Calculated properties

## hydroxylated m-HfO2(-111) slab with 2.3 singly coordinated and 2.3 bridge-bonded OH groups per nm² of surface, surface Hf atom (bonded to 6 O and H; 1.9 Å below the adsorbate-free surface's top heavy atom) beside intact adsorbed B2H6, at a coverage of 0.76/nm²
r2SCAN ΔSCF on r2SCAN+rVV10 geometries results
remark: its lab check passed, but had no case like this; at best metastable, as a reacted form is lower; less sure for a transition metal in a compound
XPS chemical shift of Hf 4f7/2 from the substrate component: 0.18 eV
Hf 4f7/2 core-level shift excluding final-state screening, relative to the same line of the substrate: 0.13 eV
final-state relaxation term in BE(Hf 4f7/2) − BE(substrate Hf 4f7/2): 0.05 eV